Computed values

ZnSrSi (C2/m, no. 12)
functional: DFT (r2SCAN)
states at the Fermi level per eV per atom of its element (Sr 4d): 0.17
states at the Fermi level per eV per atom of its element (Zn 3d): 0.004
states at the Fermi level per eV per atom of its element (Si 3p): 0.11

LiAgUTe3 (Cmcm)
functional: r2SCAN+rVV10
volume: 29.3 Å³ per atom

SrZnVF6 (P312)
functional: r2SCAN+U
site moments (V): 2.28 μB

AgHfY2 (P4/mmm, no. 123)
functional: DFT (r2SCAN)
formation energy: -0.05 eV per atom

Sn2RbCsCl6 (C2/c, no. 15)
functional: r2SCAN+rVV10
mean Bader charge (Cs): 0.88 e
mean Bader charge (Rb): 0.88 e
mean Bader charge (Sn): 1.23 e
mean Bader charge (Cl): -0.71 e

Ag3ScY2 (P4/mmm, no. 123)
functional: DFT (r2SCAN)
electrons per atom (filled shells, Y 4d): 2.2
band centre from the Fermi level (filled shells, Y 4d): -1.92 eV
electrons per atom (filled shells, Sc 3d): 1.8
band centre from the Fermi level (filled shells, Sc 3d): -1.70 eV
electrons per atom (filled shells, Ag 4d): 9.7
band centre from the Fermi level (filled shells, Ag 4d): -5.28 eV

PtNi3Co3 (P6_3/m, no. 176)
functional: DFT (r2SCAN)
mean Bader charge (Co): 0.33 e
mean Bader charge (Ni): -0.04 e
mean Bader charge (Pt): -0.88 e

Ga2Cu2TeSe3 (C2, no. 5)
functional: DFT (r2SCAN)
bulk modulus: 65 GPa

Ni4Pr3Ge4 (Immm, no. 71)
functional: DFT (r2SCAN)
resistivity times mean free path along worst axis: 25.2 ×10⁻¹⁶ Ω m²

Th(C2O4)2·4H2O (C2/c, no. 15)
functional: hybrid DFT (HSE06)
theoretical band gap: 5.03 eV

MgHf2Au6 (C2/m)
functional: DFT (r2SCAN)
states at Fermi level with spin-orbit coupling: 0.33 per eV per atom

C16H15ClN2OS (P-1)
functional: r2SCAN+rVV10
electrons per atom (filled shells, C 2p): 2.8
band centre from the valence band top (filled shells, C 2p): -4.86 eV
electrons per atom (filled shells, H 1s): 0.7
band centre from the valence band top (filled shells, H 1s): -5.60 eV
electrons per atom (filled shells, O 2p): 4.6
band centre from the valence band top (filled shells, O 2p): -4.00 eV

Zn2MnN3 (Cmc21)
functional: DFT (r2SCAN)
magnetic moment: 0.00 μB per atom

Mo2InBi3O12 (C2/c, no. 15)
functional: r2SCAN shifted to the HSE06 gap
refractive index at 589 nm (along b): 2.31
refractive index at 589 nm (at 13° from c): 2.35
refractive index at 589 nm (at 28° from a): 2.38

CoIrSb2 (P-3m1)
functional: DFT (r2SCAN)
interband ε2 (0.5 eV): 80
interband ε2 (0.75 eV): 47
interband ε2 (1 eV): 30
interband ε2 (1.25 eV): 24
interband ε2 (1.5 eV): 19
interband ε2 (2 eV): 14

ZnAg4Mg2Ba (R-3m, no. 166)
functional: DFT (r2SCAN)
bulk modulus: 47 GPa